r²SCAN predicts that the bound O–vacancy pair, with the vacancy on the Ni site, in trinickel aluminide (Pm-3m, no. 221) (O coordinated by 4 Ni) (remark: run without spin, though r2SCAN would give the crystal moments) has a lowest of the three local vibrational mode energies of O (host atoms fixed) of 40 meV, a ħω_2 of O in the frozen host (ω1 ≤ ω2 ≤ ω3) of 48 meV and an energy of the highest of the three local vibrational modes of O in a frozen host lattice of 48 meV.

r²SCAN gives diffusion of interstitial oxygen in tantalum heminitride (P-31m, no. 162) ((001) in-plane diffusion, highest-lying saddle configuration, oxygen neighboured by 4 Ta) a vibrational quantum of O for the lower of two modes orthogonal to the reaction coordinate (rigid host) of 31 meV and an energy ħω of the higher of the two O modes transverse to the diffusion path (frozen lattice) of 91 meV.

r²SCAN predicts that the bound O–vacancy pair, with the vacancy on the Ti site, in TiAlN2 (I41/amd, no. 141) (O next to 1 N and 1 Al, one Al atom moved from its own site to a site of Ti, host N displaced off the lattice sites) has a lowest of the three local vibrational mode energies of O (host atoms fixed) of 42 meV, a ħω_2 of O in the frozen host (ω1 ≤ ω2 ≤ ω3) of 61 meV and an energy of the highest of the three local vibrational modes of O in a frozen host lattice of 99 meV.

r²SCAN predicts that diffusion of interstitial oxygen in hafnium(III) nitride (Fm-3m, no. 225) (highest-energy transition state of 3D migration, O with 4 Hf and 2 N neighbors, host N off-site) has a vibrational quantum of O for the lower of two modes orthogonal to the reaction coordinate (rigid host) of 76 meV and an energy ħω of the higher of the two O modes transverse to the diffusion path (frozen lattice) of 97 meV.

r²SCAN predicts that the O–vacancy complex in platinum (Fm-3m, no. 225) (O coordinated by 3 Pt) (remark: run without spin, though r2SCAN would give the crystal moments) has a lowest of the three local vibrational mode energies of O (host atoms fixed) of 48 meV, a ħω_2 of O in the frozen host (ω1 ≤ ω2 ≤ ω3) of 63 meV and an energy of the highest of the three local vibrational modes of O in a frozen host lattice of 63 meV.

r²SCAN gives an interstitial oxygen atom (O_i) in cobalt monosilicide (P213, no. 198) (O at its preferred site, with 2 Si and 2 Co in its coordination shell) a lowest of the three local vibrational mode energies of O (host atoms fixed) of 66 meV, a ħω_2 of O in the frozen host (ω1 ≤ ω2 ≤ ω3) of 81 meV and an energy of the highest of the three local vibrational modes of O in a frozen host lattice of 84 meV.

r²SCAN predicts that the bound O–vacancy pair, with the vacancy on the Ti site, in pentatitanium trisilicide (P63/mcm, no. 193) (most stable of the nonequivalent Ti vacancy sites, O neighboring 5 Ti) has a lowest of the three local vibrational mode energies of O (host atoms fixed) of 45 meV, a ħω_2 of O in the frozen host (ω1 ≤ ω2 ≤ ω3) of 48 meV and an energy of the highest of the three local vibrational modes of O in a frozen host lattice of 51 meV.

r²SCAN gives the bound O–vacancy pair, with the vacancy on the Au site, in gold dialuminide (Fm-3m, no. 225) (O coordinated by 3 Al) a lowest of the three local vibrational mode energies of O (host atoms fixed) of 31 meV, a ħω_2 of O in the frozen host (ω1 ≤ ω2 ≤ ω3) of 57 meV and an energy of the highest of the three local vibrational modes of O in a frozen host lattice of 59 meV.

r²SCAN gives the bound O–vacancy pair, with the vacancy on the Cu site, in copper dialuminide (I4/mcm, no. 140) (O coordinated by 4 Al) a lowest of the three local vibrational mode energies of O (host atoms fixed) of 46 meV, a ħω_2 of O in the frozen host (ω1 ≤ ω2 ≤ ω3) of 50 meV and an energy of the highest of the three local vibrational modes of O in a frozen host lattice of 56 meV.

r²SCAN predicts that interstitial O in TiSi2 (Cmcm) (most stable site, O next to 2 Si and 2 Ti) has a lowest of the three local vibrational mode energies of O (host atoms fixed) of 44 meV, a ħω_2 of O in the frozen host (ω1 ≤ ω2 ≤ ω3) of 65 meV and an energy of the highest of the three local vibrational modes of O in a frozen host lattice of 79 meV.

r²SCAN predicts that an interstitial oxygen atom (O_i) in Mo3Al (Pm-3n, no. 223) (another low-energy site, O with 1 Al and 2 Mo neighbors, 1.41 Å from the nearest ideal Al lattice position) has a lowest of the three local vibrational mode energies of O (host atoms fixed) of 25 meV, a ħω_2 of O in the frozen host (ω1 ≤ ω2 ≤ ω3) of 77 meV and an energy of the highest of the three local vibrational modes of O in a frozen host lattice of 84 meV.

r²SCAN gives an interstitial oxygen atom (O_i) in elemental ruthenium (P63/mmc, no. 194) (most favorable position, O 4-fold coordinated by Ru) a lowest of the three local vibrational mode energies of O (host atoms fixed) of 78 meV, a ħω_2 of O in the frozen host (ω1 ≤ ω2 ≤ ω3) of 78 meV and an energy of the highest of the three local vibrational modes of O in a frozen host lattice of 94 meV.

r²SCAN gives O migration by the interstitial mechanism in Os (P63/mmc) (at the highest saddle for diffusion in three dimensions, O next to 4 Os) a vibrational quantum of O for the lower of two modes orthogonal to the reaction coordinate (rigid host) of 82 meV and an energy ħω of the higher of the two O modes transverse to the diffusion path (frozen lattice) of 94 meV.

r²SCAN predicts that the bound O–vacancy pair, with the vacancy on the Si site, in dinickel silicide (Pnma, no. 62) (O coordinated by 1 Si and 4 Ni) has a lowest of the three local vibrational mode energies of O (host atoms fixed) of 44 meV, a ħω_2 of O in the frozen host (ω1 ≤ ω2 ≤ ω3) of 57 meV and an energy of the highest of the three local vibrational modes of O in a frozen host lattice of 72 meV.

r²SCAN gives interstitial O in TiN (Fm-3m) (most stable site, O next to 4 Ti and 4 N) a lowest of the three local vibrational mode energies of O (host atoms fixed) of 86 meV, a ħω_2 of O in the frozen host (ω1 ≤ ω2 ≤ ω3) of 86 meV and an energy of the highest of the three local vibrational modes of O in a frozen host lattice of 86 meV.

r²SCAN gives diffusion of interstitial oxygen in Ti2AlC (P63/mmc, no. 194) (at the highest saddle for diffusion in three dimensions, O next to 1 Al and 3 Ti, host C displaced off the lattice sites) a lowest of the three local vibrational mode energies of O (host atoms fixed) of 43 meV, a ħω_2 of O in the frozen host (ω1 ≤ ω2 ≤ ω3) of 67 meV and an energy of the highest of the three local vibrational modes of O in a frozen host lattice of 81 meV.

r²SCAN gives the bound O–vacancy pair, with the vacancy on the Ni site, in trinickel silicide (Pm-3m, no. 221) (O coordinated by 1 Si and 2 Ni) a lowest of the three local vibrational mode energies of O (host atoms fixed) of 35 meV, a ħω_2 of O in the frozen host (ω1 ≤ ω2 ≤ ω3) of 48 meV and an energy of the highest of the three local vibrational modes of O in a frozen host lattice of 71 meV.

r²SCAN gives an interstitial oxygen atom (O_i) in titanium trialuminide (I4/mmm, no. 139) (O at its preferred site, with 3 Al and 2 Ti in its coordination shell) a lowest of the three local vibrational mode energies of O (host atoms fixed) of 34 meV, a ħω_2 of O in the frozen host (ω1 ≤ ω2 ≤ ω3) of 52 meV and an energy of the highest of the three local vibrational modes of O in a frozen host lattice of 54 meV.

r²SCAN predicts that diffusion of interstitial oxygen in rhodium aluminide (Pm-3m, no. 221) (O surrounded by 3 Al and 2 Rh at the rate-determining saddle point for three-dimensional diffusion) has a vibrational quantum of O for the lower of two modes orthogonal to the reaction coordinate (rigid host) of 57 meV and an energy ħω of the higher of the two O modes transverse to the diffusion path (frozen lattice) of 84 meV.

r²SCAN predicts that an interstitial oxygen atom (O_i) in dipalladium silicide (P-62m, no. 189) (other low-energy O position, CN = 2 (Si), 1.75 Å to the nearest regular Si lattice site) has a lowest of the three local vibrational mode energies of O (host atoms fixed) of 21 meV, a ħω_2 of O in the frozen host (ω1 ≤ ω2 ≤ ω3) of 21 meV and an energy of the highest of the three local vibrational modes of O in a frozen host lattice of 77 meV.

r²SCAN gives O trapped at a vacancy of Ti in TiB2 (P6/mmm) (O next to 2 B) a lowest of the three local vibrational mode energies of O (host atoms fixed) of 57 meV, a ħω_2 of O in the frozen host (ω1 ≤ ω2 ≤ ω3) of 67 meV and an energy of the highest of the three local vibrational modes of O in a frozen host lattice of 78 meV.